When hexafluoroacetylacetone (enol) adsorbed on bare Mo(110) (molecularly adsorbed at 0.89 per nm²) is calculated with vdW-DF2, the shortest bond from adsorbate C to surface Mo is 2.24 angstrom. We ran LAK on r2SCAN geometries on the 24 Zn atoms in amorphous InGaZnO4 (quenched sample no. 4, free of defects) (remark: such values missed their lab check; a learned potential made the glass) and found that its mean abs(C_Q) of Zn-67 over all sites is 23.8 MHz and its ⟨abs(C_Q)⟩ of ⁶⁷Zn over the 21 sites with 4 Zn–O bonds each is 22.7 MHz.